Task: estimate the ωB97M-V with measured sublimation enthalpies result for the reaction WCl6(g) + 3 Al(CH3)3(g) → W(s) + 3 Al(CH3)Cl2(g) + 3 C2H6(g) (remark: this method missed its lab check).
Answer: reaction enthalpy at 298 K -8.65 eV